thermally driven atomic layer deposition of Ni2Al3 on Ni2Al3(10-11) (Al termination) with a Ni(η5-C5H5)2 half-cycle followed by the Al(C2H5)3 half-cycle, doses: 10 Pa for 2 s then 100 Pa for 10 s, with 5 s purges; a mean-field microkinetic model on RPBE//rev-vdW-DF2 (worse than guessing on published processes) (remark: this model missed its lab check; the model has no sink for the precursor's carbon, so any that stays limits growth; the cycles deposit an excess of the co-reactant's metal, with solid Al4C3 favoured; the co-reactant alone keeps depositing its own metal; not yet steady); net GPC (Al, 200 °C): 7.2 atoms/nm²; net GPC (Ni, 200 °C): 0.00 atoms/nm²; net GPC (Al, 300 °C): 160 atoms/nm²; net GPC (Ni, 300 °C): 0.00 atoms/nm²
Ta(N(CH3)2)5/purge/AlI3/purge/H2/purge thermal ALD process for Al3Ta on Al3Ta(110) (Al termination), doses: 10 Pa for 2 s then 100 Pa for 10 s then 100 Pa for 10 s, with 5 s purges; a mean-field microkinetic model on optB88-vdW//rev-vdW-DF2 (worse than guessing on published processes) (remark: this model missed its lab check; the model has no sink for the precursor's carbon, so any that stays limits growth; saturation is unsure, as dense layers rebuild the surface; no growth of Al3Ta, with solid TaC favoured; that may be false, as this functional puts deposition too far uphill); net GPC (Al, 200 °C): -0.022 atoms/nm²; net GPC (Ta, 200 °C): 0.00 atoms/nm²; net GPC (Al, 400 °C): 0.00 atoms/nm²; net GPC (Ta, 400 °C): 0.00 atoms/nm²
thermal ALD of NiAl on Al-terminated NiAl(100) from Ni(dmap)2, then Al(CH3)3, then H2, doses: 10 Pa for 2 s then 100 Pa for 10 s then 100 Pa for 10 s, with 5 s purges, dmap: 1-dimethylamino-2-propoxide; a mean-field microkinetic model on r²SCAN+rVV10//rev-vdW-DF2 (worse than guessing on published processes) (remark: this model missed its lab check; growth from the precursor alone may be false; the precursor already loosens a ligand as it lands; the model has no sink for the precursor's carbon, so any that stays limits growth; saturation is unsure, as dense layers rebuild the surface; unlimited, CVD-like growth from an endless supply of gas, off the film's composition); net GPC (Al, 400 °C): 4200 atoms/nm²; net GPC (Ni, 400 °C): 120000 atoms/nm²